Simulation summary

PET-OMat-S (machine-learned potential) gives the (10-10) surface of CrGeTe2 (P-3m1) (7.2 Å film) an E<sub>surf</sub> of 0.15 J/m2. PBEsol predicts that the (11-20) surface plane of RuIr (R-3m, rhombohedral) (t<sub>film</sub> = 4.1 Å) (remark: doubtful: it includes the strain energy of another functional's geometry) has an E<sub>surf</sub> of 3.29 J/m2. MACE-MPA-0 (machine-learned potential) gives the (10-10) surface plane of hcp aluminum (t<sub>film</sub> = 14.8 Å) an E<sub>surf</sub> of 0.77 J/m2. Experimentally, Al (Fm-3m) has a mean surface energy of 1.08 J/m² (solid at melting point). PET-OMat-S (machine-learned potential) gives the (110) surface of NiRu (P4/mmm) (7.2 Å film) an E<sub>surf</sub> of 2.46 J/m2. MACE-MPA-0 (machine-learned potential) predicts that the (110) surface plane of rock-salt cadmium oxide (t<sub>film</sub> = 11.7 Å) has an E<sub>surf</sub> of 1.09 J/m2. When CdO (Fm-3m) is measured, the mean surface energy is 0.5 J/m² (rough surface enthalpy from heat of dissolution of powder, heat of solution calorimetry). rigid-ion Morse (force field) predicts that the (10-11) surface plane of alpha-alumina (t<sub>film</sub> = 9.9 Å) has an E<sub>surf</sub> of 3.18 J/m2. When Al2O3 (R-3c) is measured, the mean surface energy is 1 J/m² (from equilibrium with liquid nickel, sessile drop). PBE gives the (11-20) surface plane of ScAl<sub>2</sub>P<sub>3</sub> (P-6m2, hexagonal) (t<sub>film</sub> = 3.6 Å) an E<sub>surf</sub> of 0.59 J/m2. PET-OMAD-S (machine-learned potential) predicts that the (001) surface plane of AuGa (Pnma, orthorhombic) (t<sub>film</sub> = 6.3 Å) has an E<sub>surf</sub> of 0.90 J/m2. PET-OMat-S (machine-learned potential) predicts that the (111) surface of L12 Ni3Pt (Pm-3m) (8.3 Å film) has an E<sub>surf</sub> of 1.83 J/m2. r²SCAN gives the (100) surface plane of In<sub>5</sub>N<sub>4</sub>As (Imm2, orthorhombic) (t<sub>film</sub> = 3.7 Å) (remark: doubtful: it includes the strain energy of another functional's geometry) an E<sub>surf</sub> of 0.80 J/m2. vdW-DF-C09 predicts that the (100) surface plane of nickel monoaluminide (C2/m, monoclinic) (t<sub>film</sub> = 5.3 Å) (remark: doubtful: it includes the strain energy of another functional's geometry) has an E<sub>surf</sub> of 2.45 J/m2. PET-OMAD-S (machine-learned potential) gives the (001) surface of rutile VO2 (P42/mnm) (4.1 Å film) an E<sub>surf</sub> of 1.66 J/m2. MACE-MPA-0 (machine-learned potential) gives the (0001) surface plane of InCu<sub>3</sub>O<sub>2</sub> (R-3m, rhombohedral) (t<sub>film</sub> = 13.0 Å) an E<sub>surf</sub> of 0.06 J/m2. PW91 gives the (010) surface plane of ordered W<sub>0.6</sub>Mo<sub>0.4</sub> (Fmmm, orthorhombic) (t<sub>film</sub> = 9.0 Å) (remark: doubtful: it includes the strain energy of another functional's geometry) an E<sub>surf</sub> of 3.04 J/m2. PW91 gives the (110) surface of B2 FeRh (Pm-3m) (10.5 Å film) (remark: doubtful: it includes the strain energy of another functional's geometry) an E<sub>surf</sub> of 1.85 J/m2. PBE gives the (001) surface plane of PdNiSi<sub>2</sub> (P2<sub>1</sub>, monoclinic) (t<sub>film</sub> = 9.3 Å) (remark: doubtful: it includes the strain energy of another functional's geometry) an E<sub>surf</sub> of 0.59 J/m2. PBEsol predicts that the (11-20) surface of SnGe4C (P3m1) (7.7 Å film) has an E<sub>surf</sub> of 0.46 J/m2. r²SCAN gives the (010) surface of HfZr2N3 (Immm) (9.1 Å film) an E<sub>surf</sub> of 1.67 J/m2. PBEsol predicts that the (010) surface plane of CrTiZrN<sub>3</sub> (Imm2, orthorhombic) (t<sub>film</sub> = 8.8 Å) (remark: doubtful: it includes the strain energy of another functional's geometry) has an E<sub>surf</sub> of 1.42 J/m2. LDA predicts that the (11-20) surface plane of ordered Ga<sub>0.5</sub>Al<sub>0.5</sub>N (P3m1, trigonal) (t<sub>film</sub> = 7.9 Å) (remark: doubtful: it includes the strain energy of another functional's geometry) has an E<sub>surf</sub> of 2.39 J/m2. LDA gives the (110) surface of Ni3Cd2Sn2 (C2/m) (11.6 Å film) (remark: doubtful: it includes the strain energy of another functional's geometry) an E<sub>surf</sub> of 1.59 J/m2. MACE-MPA-0 (machine-learned potential) gives the (11-20) surface plane of rhombohedral bismuth (R-3m, rhombohedral) (t<sub>film</sub> = 11.4 Å) an E<sub>surf</sub> of 0.32 J/m2. Experiment gives Bi (phase not stated) a mean surface energy of 0.5 J/m² (513 K). PET-MAD-S 1.6 (machine-learned potential) predicts that the (11-20) surface plane of Si<sub>2</sub>CGe (P3m1, trigonal) (t<sub>film</sub> = 6.8 Å) has an E<sub>surf</sub> of 0.50 J/m2. PBEsol predicts that the (10-10) surface plane of wurtzite indium arsenide (t<sub>film</sub> = 3.7 Å) has an E<sub>surf</sub> of 0.42 J/m2. In the lab, InAs (F-43m) shows a surface energy of 0.43 J/m² (single crystal, (110) face, indentation).